Computed values

Formula; Symmetry; Functional; Result
Sc3S4; Cmmm; r²SCAN; "elastic constant (C11) 128 GPa; elastic constant (C12) 30.3 GPa; elastic constant (C13) 53.8 GPa; elastic constant (C22) 192 GPa; elastic constant (C23) 27.3 GPa; elastic constant (C33) 161 GPa"
Mg2GaBi; P4/mmm; r²SCAN; states at Fermi level with spin-orbit coupling 0.30 per eV per atom